DFT results

Li4Sr (No. 194); PET-OMat-S (machine-learned potential); cell volume per atom: 27.3 Å³ per atom
YScAlN3 (Amm2), at 12 GPa; MACE-MPA-0 (machine-learned potential); cell volume per atom: 11.4 Å³ per atom
Mg3SeTe2 (No. 44), under biaxial strain of +1.5% in the (010) plane; r²SCAN; cell volume per atom: 31.5 Å³ per atom
CoGe2 (No. 64), ε_[010] = +0.5%, uniaxial; PET-MAD-S 1.6 (machine-learned potential); cell volume per atom: 14.1 Å³ per atom
MnNiO2 (No. 12); SevenNet-l3i5 (machine-learned potential); cell volume per atom: 10.4 Å³ per atom
Ba2STe (No. 166), under biaxial strain of +0.75% in the (0001) plane; r²SCAN; cell volume per atom: 38.5 Å³ per atom
GaAlO3 (No. 8), under biaxial strain of -2% in the (001) plane; SevenNet-0+D3(BJ) (machine-learned potential); cell volume per atom: 9.8 Å³ per atom
CaTi2O5 (No. 59); PET-MAD-S 1.6 (machine-learned potential); cell volume per atom: 12.6 Å³ per atom